First-principles data

With PBE, we obtain for CoNiP2 (space group P4/mmm) a density of states within about 0.2 eV of the Fermi level of 0.629 states/eV per atom and a mean Fermi velocity of 3.943 10⁵ m/s.